First-principles data

Crystal & System & Theory & Remark & Result \\
\hline
amorphous ternary oxide containing gallium and zinc in a mole ratio of 2 to 1 & O atom (neighbours Ga at 1.82 Å (which has 4 O), Zn at 1.87 Å (4 O), Zn at 2.02 Å (4 O); 3.33 Å from the defect) at an O vacancy holding one H (charge -1; as H on metal; the missing O was bonded to 3 Ga; nearest metals Ga at 1.2 Å, Ga at 1.8 Å, Ga at 2.8 Å, Ga at 2.9 Å and Zn at 3.5 Å) & r2SCAN & such values missed their lab check; a learned potential made the glass; metals trap two of the electrons & nuclear quadrupole coupling constant C_Q of ¹⁷O 5.17 MHz; EFG asymmetry parameter η 0.62 \\
a-In–Ga–Zn–O with cation ratio In:Ga:Zn = 4:1:1 & O atom (bonded to 3 In and 1 Zn; 2.83 Å from the defect) at interstitial H (charge -1; as a hydroxyl; nearest metals Zn at 2.5 Å, In at 2.5 Å, In at 2.7 Å, In at 2.8 Å and In at 3.0 Å) & LAK on r²SCAN geometries & such values missed their lab check; a learned potential made the glass; metals trap two of the electrons, and in HSE06 such forms are almost never as stable as charge +1; includes a lasting rearrangement of the glass; the sign means little, as η is near 1 & nuclear quadrupole coupling constant C_Q of ¹⁷O 2.19 MHz \\
amorphous Ga$_{2}$O$_{3}$ (a-Ga$_{2}$O$_{3}$) & O atom (bonded to 3 Ga; 3.34 Å from the defect) at an O vacancy (charge +2; the missing O was bonded to 2 Ga; nearest metals Ga at 2.5 Å, Ga at 2.9 Å, Ga at 3.2 Å, Ga at 3.4 Å and Ga at 3.6 Å) & HSE06 on r²SCAN geometries & such values missed their lab check; a learned potential made the glass; includes a lasting rearrangement of the glass & nuclear quadrupole coupling constant C_Q of ¹⁷O 5.90 MHz \\
amorphous In-Ga oxide (In:Ga = 2:1) & O atom (bonded to 2 In and 1 Ga; 2.98 Å from the defect) at an O vacancy holding one H (charge +1; as H on metal; the missing O was bonded to 1 In and 2 Ga; nearest metals Ga at 1.9 Å, Ga at 2.5 Å, In at 2.6 Å, In at 2.9 Å and Ga at 3.6 Å) & HSE06 on r²SCAN geometries & such values missed their lab check; a learned potential made the glass & nuclear quadrupole coupling constant C_Q of ¹⁷O 4.33 MHz \\